First-principles data

r2SCAN meta-GGA predicts that a Ga atom (bonded to 5 O; 3.68 Å from the defect) at interstitial H (charge -1; as H on metal; nearest metals Ga at 1.5 Å, Ga at 2.6 Å, Ga at 2.6 Å, Ga at 2.7 Å and Ga at 3.4 Å) in am-Ga2O3 (remark: such values missed their lab check; a learned potential made the glass; usually not the lowest form at this charge) has a ⁷¹Ga QCC (C_Q) of -12.6 MHz and a ηQ of 0.20.
LAK on r2SCAN geometries predicts that a Ga atom (bonded to 5 O at 1.89 to 1.99 Å) in In-Ga-O in the amorphous phase (In:Ga at. ratio 1:2) (defect-free, quenched sample 5) (remark: such values missed their lab check; a learned potential made the glass) has a ⁷¹Ga QCC (C_Q) of -11.3 MHz.
LAK on r2SCAN geometries gives a Ga atom (bonded to 4 O; 1.56 Å from the defect) at an O vacancy (charge +2; the missing O was bonded to 3 Ga; nearest metals Ga at 1.6 Å, Ga at 2.0 Å, Ga at 2.1 Å, In at 2.9 Å and Ga at 3.6 Å) in amorphous In-Ga oxide (In:Ga = 1:5) (remark: such values missed their lab check; a learned potential made the glass) a ⁷¹Ga QCC (C_Q) of -12.4 MHz.
r2SCAN meta-GGA predicts that a Ga atom (bonded to 4 O; 3.14 Å from the defect) at an O vacancy with one H 2.2 Å away (charge -1; as H on metal; the missing O was bonded to 2 In and 1 Ga; the metals nearest to the vacant site are In at 1.4 Å, In at 1.9 Å, Ga at 2.9 Å, Zn at 3.0 Å and Ga at 3.1 Å) in InGaZnO4 in a low-density amorphous state at 5.53 g/cm³ (remark: such values missed their lab check; a learned potential made the glass; it may ionize in a larger cell; metals trap two of the electrons, and in HSE06 such forms are almost never as stable as charge +1) has a ⁷¹Ga QCC (C_Q) of -19.0 MHz and a ηQ of 0.76.